Simulation summary

Formula & System & Functional & Remark & Segregation energy from substitutional solution in bulk copper (negative when the solute is bound) [eV] \\
\hline
S at a Σ = 13 (320)[001] symmetric tilt GB in face-centred cubic Cu & replacing copper 0.8 Å from the grain-boundary plane, one solute atom for every 0.69 nm² & r²SCAN & this method missed its lab check; the solute relaxes over 1 Å off that site & -0.64 \\